Calculated properties

With rev-vdW-DF2, we obtain for CF$_3$C(O)O on O-precovered Ir(111) (5.8 O/nm²) (1.03 nm² cell) (remark: this method missed its lab check on clean surfaces) a formation energy relative to H$_2$O(g), CH$_4$(g), HF(g) and H$_2$(g) of 3.80 eV and a change in adsorption energy relative to the clean surface (positive = weaker binding) of 0.04 eV.
Calculations on an interface-adjacent O vacancy in the SiO$_2$/4H-SiC(1-100) heterostructure (0.4 Å into the amorphous SiO2 from interface 1, at a site bonded to 2 Si, Fermi level at the VBM of 4H-SiC, against O2 molecules) with HISS (remark: one site in one model; its rebonding leaves an atom further out short of a bond; involves a charge that breaks a bond of the interface's own; not checked against measurements) yield an E$_f$ (q = -1) of 8.65 eV and an E$_f$ (q = -2) of 12.40 eV.
Calculations on HCOO on CH$_2$CHCHCH$_2$/Ru(0001) at a precoverage of 2.0 CH$_2$CHCHCH$_2$/nm² (1.02 nm² cell) with RPBE//rev-vdW-DF2 (remark: the same calculation in rev-vdW-DF2 missed its lab check on clean surfaces) yield a ΔE$_f$ (vs. H$_2$O(g), CH$_4$(g), H$_2$(g)) of 1.63 eV and a change in adsorption energy relative to the clean surface (positive = weaker binding) of 0.06 eV.